DFT results

Crystal	Symmetry	Functional	Near-Fermi-level density of states (DOS, window half-width ≈ 0.4 eV) [states/eV per atom]
C$_4$Ge$_2$Pb$_3$Sn$_3$	P3m1	r2SCAN+rVV10	0.200
N$_7$Nb$_2$Ti$_5$	C2/m	PBE	0.428